Formula, System, Method, "Distance from the O atom to its nearest neighbour, Te (charge 0) [Å]", "Distance from the O atom to its nearest neighbour, Cd (charge -2) [Å]"
zinc-blende CdTe, interstitial oxygen, HSE06 hybrid DFT, 1.92, 2.23